Computed values

Q: What does r²SCAN+rVV10//rev-vdW-DF2 give for the decomposition of adsorbed SiI2N(CH3)2 to adsorbed SiIN(CH3)2 and adsorbed I on silicon-terminated HfSi(210) (indexed with b < c < a) (remark: not checked against measurements)?
A: The reaction energy relative to isolated adsorbed species, without coadsorbate interactions is -0.42 eV.